{"formula": "Al2Te3", "sg": "Cc", "experimental value": "Al2Te3 (hexagonal, P63mc): band gap 2.3 eV", "xc": "GW (G0W0@PBE)", "computed Eg^dir [eV]": 2.231}
{"formula": "ordered Hf0.25Ti0.75N", "sg": "Cmmm, No. 65", "xc": "SevenNet-0 (machine-learned potential)", "volume per atom [Å^3/atom]": 10.2}
{"formula": "ordered Zn0.5Hg0.5Se0.5Te0.5", "sg": "R3m, No. 160", "xc": "SevenNet-0 (machine-learned potential)", "elastic constant C44 [GPa]": 10.66, "Poisson's ratio from the Hill-averaged bulk and shear moduli": 0.368, "longitudinal sound speed in the polycrystalline material [km s⁻¹]": 2.971, "S-wave velocity of the polycrystalline material [km s⁻¹]": 1.359, "Debye temperature (elastic) [K]": 146.7}
{"formula": "ordered Sr0.5Ca0.5TiO3", "sg": "Cmmm, No. 65", "case": "+2% biaxial strain in the (001) plane", "xc": "RPBE+U", "strain energy [meV atom⁻¹]": 7.879, "mean in-plane normal stress in the tension-positive convention [GPa]": 5.009}